{"formula": "TiMoN", "sg": "I-4m2", "case": "+2% uniaxial strain along [001]", "xc": "DFT (PBEsol)", "cell parameter a [Å]": 4.184, "length of lattice vector c [Å]": 8.110, "ρ [g cm⁻³]": 7.382, "average nearest-neighbor distance ⟨d_NN⟩ [Å]": 2.069, "shortest Mo–neighbor distance in the first coordination shell [Å]": 2.063, "maximum first-shell bond length around molybdenum [Å]": 2.093}
{"formula": "Ga6PAs2Sb3", "sg": "Pm", "case": "+1.5% uniaxial strain along [001]", "xc": "DFT (PBE)", "cell parameter a [Å]": 5.882, "length of lattice vector b [Å]": 4.203, "length of lattice vector c [Å]": 12.83, "ρ [g cm⁻³]": 5.048, "average nearest-neighbor distance ⟨d_NN⟩ [Å]": 2.520, "shortest As–neighbor distance in the first coordination shell [Å]": 2.488}
{"formula": "PaOBr3", "sg": "C2/m", "xc": "r2SCAN+D3(BJ)", "cell parameter a [Å]": 16.99, "length of lattice vector b [Å]": 3.998, "length of lattice vector c [Å]": 9.780, "ρ [g cm⁻³]": 5.550, "average nearest-neighbor distance ⟨d_NN⟩ [Å]": 2.526, "lattice angle β of the conventional cell [°]": 118.7}
{"formula": "OsFe3B4", "sg": "Pm", "xc": "DFT (PBE)", "cell parameter a [Å]": 4.101, "length of lattice vector b [Å]": 2.957, "length of lattice vector c [Å]": 5.671, "ρ [g cm⁻³]": 9.684, "average nearest-neighbor distance ⟨d_NN⟩ [Å]": 1.976, "lattice angle β of the conventional cell [°]": 90.05}